HSE06 run on Sr6CN2Te [P4/mmm], at 6 GPa finished: theoretical electronic band gap = 0.68 eV
revPBE+D3(BJ) run on monoclinic GeSi₂N₄ [Cc] finished: theoretical electronic band gap = 3.55 eV
PBE run on orthorhombic bismuth telluride [Pnma] finished: theoretical electronic band gap = 0.58 eV; vs measured: Bi2Te3 (R-3m): band gap 0.15 eV (300 K)
HSE06@PBE run on W3S5Se [Cm] finished: theoretical electronic band gap = 1.31 eV
PBE+D3(BJ) run on trigonal Sn₂ZrTe₃S₂Se [P3m1] finished: theoretical electronic band gap = 0.00 eV
PBEsol run on La4Ni3O10 [I4/mmm], -0.8% biaxial strain in the (001) plane finished: theoretical electronic band gap = 0.00 eV
GW (G0W0@PBE) run on CdTe [P6422] (remark: doubtful: the step to a band edge, which was taken from another method's bands, may not hold here) finished: theoretical electronic band gap = 0.69 eV; vs measured: CdTe (F-43m): band gap 1.45 eV (bulk)
r2SCAN+SOC run on orthorhombic Ba₂CaNb₃O₉ [Cmmm], +2% [100] uniaxial strain finished: theoretical electronic band gap = 0.00 eV
PBEsol run on LiCdPO4 [Pnma] finished: theoretical electronic band gap = 3.32 eV
GW (G0W0@PBE) run on rhombohedral gallium phosphide [R-3m] finished: theoretical electronic band gap = 1.30 eV; vs measured: GaP (phase not stated): band gap 2.24 eV (indirect, fundamental absorption edge)
PBEsol run on rhombohedral CuZnSe₂ [R3m] finished: theoretical electronic band gap = 0.00 eV
PBEsol run on AuAg3 [Pmmn], +2.4% uniaxial strain along [010], other dimensions held finished: theoretical electronic band gap = 0.00 eV